Simulation summary

Formula  Space group  Case  Functional  Result
Ag3S4Ta  Pnma  -  hybrid DFT (HSE06)  computed energy band gap 1.8 eV
CrPt2  Immm  -  DFT (r2SCAN)  ΔHf -0.4 eV per atom
Te4Se  P3121  wavelength: 1000, thickness: 600, diameter: 5, bias: 1.2, gap: HSE06, bands: hse06  a photodiode's simulation (drift-diffusion, with HSE06's gap and carriers and r2SCAN+rVV10's spectrum)  PD bandwidth 61.51 GHz; quantum efficiency η at λ = 1000 nm 100 %; efficiency-bandwidth product 61.49 GHz; saturation photocurrent density 20828.9 A/cm²
Cu3Ge4HgLi8  P-43m  -  r2SCAN+rVV10  ΔHf -0.3 eV per atom